Simulation summary

HfBi2 in P4/nmm was studied in HSE06 hybrid DFT, where its calculated band gap equals 0.00 eV. RbKNb₂O₆ in No. 38 (superlattice period 1 + 1) was studied in GW (G0W0 from r2SCAN), where its calculated band gap equals 3.92 eV. Within rVV10, FeCoPt₆ in No. 225 (superlattice period 1 + 1) is found to have an energy of formation of -0.10 eV/atom. ScHf₂As in No. 63 was studied in HSE06 hybrid DFT, where its volume equals 20.6 Å³/atom. Ag₂GeSTe₂ in No. 36 was studied in r2SCAN meta-GGA, where its calculated band gap equals 0.19 eV. Within MACE-MPA-0 (machine-learned potential), Co₄Al₃Si in No. 123 is found to have an energy of formation of -0.59 eV/atom. Within r2SCAN meta-GGA, WIr₂ in No. 12 is found to have an energy of formation of -0.22 eV/atom. TiPtPdAu in No. 119 was studied in SevenNet-l3i5 (machine-learned potential), where its volume equals 16.0 Å³/atom. Within DFT-LDA, CdTi2Si in R-3m is found to have a reflectance at 589 nm of 51.78 %, a refractive index at 589 nm of 2.965, an extinction coefficient at 589 nm of 2.979, a refractive index at 193 nm of 0.823 and an extinction coefficient at 193 nm of 1.972. Ba₄Hg₃Ga in No. 25 was studied in PET-OMat-S (machine-learned potential), where its energy of formation equals -0.43 eV/atom. Within HSE06 hybrid DFT, HfZr₃Ti₃In in No. 187 (superlattice period 1 + 1) (remark: doubtful: it includes the strain energy of another functional's geometry) is found to have an energy of formation of 0.01 eV/atom. Within r2SCAN+rVV10, HfNbSe₂Te₂ in No. 156 is found to have a volume of 26.2 Å³/atom.